Crystal, Symmetry, System, Method, ⁶⁷Zn quadrupolar coupling constant C_Q [MHz], Local spin population from Voronoi analysis [electrons]
wurtzite ZnO, P63mc, "Pd on Zn's site, charge -1, spin 1/2, about Cs symmetry, nucleus: Zn with 4 O at 1.95 to 1.98 Å, 2.96 Å from the atom with the most spin, mean of 2 alike", DD-PBE0 on HSE06 geometries, -7.09, 0.009